First-principles data

Crystal & Space group & Functional & Result \\
\hline
NbCoPt2 & P4/mmm & r2SCAN meta-GGA & imaginary dielectric function ε$_{2}$ (interband only) at 3 eV 28; imaginary dielectric function ε$_{2}$ (interband only) at 5 eV 9.8 \\
tetragonal MgMnRu$_{2}$C & P4/mmm & r2SCAN meta-GGA & imaginary dielectric function ε$_{2}$ (interband only) at 0.5 eV 67; imaginary dielectric function ε$_{2}$ (interband only) at 0.75 eV 47; imaginary dielectric function ε$_{2}$ (interband only) at 1 eV 28; imaginary dielectric function ε$_{2}$ (interband only) at 1.25 eV 27; imaginary dielectric function ε$_{2}$ (interband only) at 1.5 eV 24; imaginary dielectric function ε$_{2}$ (interband only) at 2 eV 17 \\
monoclinic YCuAg & C2/m & r2SCAN meta-GGA & imaginary dielectric function ε$_{2}$ (interband only) at 0.5 eV 59; imaginary dielectric function ε$_{2}$ (interband only) at 0.75 eV 47; imaginary dielectric function ε$_{2}$ (interband only) at 1 eV 40; imaginary dielectric function ε$_{2}$ (interband only) at 1.25 eV 31; imaginary dielectric function ε$_{2}$ (interband only) at 1.5 eV 20; imaginary dielectric function ε$_{2}$ (interband only) at 2 eV 12 \\
orthorhombic AuTaTe$_{5}$ & Cmcm & r2SCAN+rVV10 & imaginary dielectric function ε$_{2}$ (interband only) at 3 eV 10; imaginary dielectric function ε$_{2}$ (interband only) at 5 eV 9.7 \\
Mg2Ga2Sn & P4/mbm & r2SCAN meta-GGA & imaginary dielectric function ε$_{2}$ (interband only) at 0.5 eV 120; imaginary dielectric function ε$_{2}$ (interband only) at 0.75 eV 99; imaginary dielectric function ε$_{2}$ (interband only) at 1 eV 82; imaginary dielectric function ε$_{2}$ (interband only) at 1.25 eV 56; imaginary dielectric function ε$_{2}$ (interband only) at 1.5 eV 31; imaginary dielectric function ε$_{2}$ (interband only) at 2 eV 13 \\
CuNi3O6 & Cmmm & r2SCAN+U & imaginary dielectric function ε$_{2}$ (interband only) at 0.5 eV 15; imaginary dielectric function ε$_{2}$ (interband only) at 0.75 eV 17; imaginary dielectric function ε$_{2}$ (interband only) at 1 eV 16; imaginary dielectric function ε$_{2}$ (interband only) at 1.25 eV 17; imaginary dielectric function ε$_{2}$ (interband only) at 1.5 eV 14; imaginary dielectric function ε$_{2}$ (interband only) at 2 eV 12 \\
tetragonal Pd$_{9}$Sn$_{2}$Te & P4/mmm & r2SCAN meta-GGA & imaginary dielectric function ε$_{2}$ (interband only) at 3 eV 11; imaginary dielectric function ε$_{2}$ (interband only) at 5 eV 6.1 \\
monoclinic Ca$_{2}$Pt$_{2}$InSn$_{3}$ & Cm & r2SCAN meta-GGA & imaginary dielectric function ε$_{2}$ (interband only) at 3 eV 12; imaginary dielectric function ε$_{2}$ (interband only) at 5 eV 6.4 \\
rhombohedral Hf$_{3}$NbAl$_{8}$ & R3m & r2SCAN meta-GGA & imaginary dielectric function ε$_{2}$ (interband only) at 0.5 eV 66; imaginary dielectric function ε$_{2}$ (interband only) at 0.75 eV 41; imaginary dielectric function ε$_{2}$ (interband only) at 1 eV 35; imaginary dielectric function ε$_{2}$ (interband only) at 1.25 eV 29; imaginary dielectric function ε$_{2}$ (interband only) at 1.5 eV 26; imaginary dielectric function ε$_{2}$ (interband only) at 2 eV 30 \\
tetragonal Sc$_{5}$Bi$_{4}$Te & I4/m & r2SCAN+rVV10 & imaginary dielectric function ε$_{2}$ (interband only) at 0.5 eV 6.3; imaginary dielectric function ε$_{2}$ (interband only) at 0.75 eV 9.2; imaginary dielectric function ε$_{2}$ (interband only) at 1 eV 11; imaginary dielectric function ε$_{2}$ (interband only) at 1.25 eV 12; imaginary dielectric function ε$_{2}$ (interband only) at 1.5 eV 13; imaginary dielectric function ε$_{2}$ (interband only) at 2 eV 15 \\
tetragonal YPt$_{3}$B & P4mm & r2SCAN meta-GGA & imaginary dielectric function ε$_{2}$ (interband only) at 0.5 eV 11; imaginary dielectric function ε$_{2}$ (interband only) at 0.75 eV 29; imaginary dielectric function ε$_{2}$ (interband only) at 1 eV 30; imaginary dielectric function ε$_{2}$ (interband only) at 1.25 eV 29; imaginary dielectric function ε$_{2}$ (interband only) at 1.5 eV 34; imaginary dielectric function ε$_{2}$ (interband only) at 2 eV 35 \\
tetragonal TiPd$_{2}$Au & P4/mmm & r2SCAN meta-GGA & imaginary dielectric function ε$_{2}$ (interband only) at 3 eV 33; imaginary dielectric function ε$_{2}$ (interband only) at 5 eV 7.2 \\
tetragonal ZrNi$_{2}$Al$_{5}$ & I4/mmm & r2SCAN meta-GGA & imaginary dielectric function ε$_{2}$ (interband only) at 3 eV 18; imaginary dielectric function ε$_{2}$ (interband only) at 5 eV 12 \\
Sc6FeIn2 & P-62m & r2SCAN meta-GGA & imaginary dielectric function ε$_{2}$ (interband only) at 0.5 eV 42; imaginary dielectric function ε$_{2}$ (interband only) at 0.75 eV 46; imaginary dielectric function ε$_{2}$ (interband only) at 1 eV 35; imaginary dielectric function ε$_{2}$ (interband only) at 1.25 eV 19; imaginary dielectric function ε$_{2}$ (interband only) at 1.5 eV 19; imaginary dielectric function ε$_{2}$ (interband only) at 2 eV 13 \\
rhombohedral Ca$_{2}$RhAg$_{3}$ & R-3m & r2SCAN meta-GGA & imaginary dielectric function ε$_{2}$ (interband only) at 0.5 eV 43; imaginary dielectric function ε$_{2}$ (interband only) at 0.75 eV 51; imaginary dielectric function ε$_{2}$ (interband only) at 1 eV 30; imaginary dielectric function ε$_{2}$ (interband only) at 1.25 eV 19; imaginary dielectric function ε$_{2}$ (interband only) at 1.5 eV 25; imaginary dielectric function ε$_{2}$ (interband only) at 2 eV 22 \\
hexagonal ZrNiSb & P-6m2 & r2SCAN meta-GGA & imaginary dielectric function ε$_{2}$ (interband only) at 0.5 eV 9.6; imaginary dielectric function ε$_{2}$ (interband only) at 0.75 eV 18; imaginary dielectric function ε$_{2}$ (interband only) at 1 eV 17; imaginary dielectric function ε$_{2}$ (interband only) at 1.25 eV 22; imaginary dielectric function ε$_{2}$ (interband only) at 1.5 eV 19; imaginary dielectric function ε$_{2}$ (interband only) at 2 eV 17 \\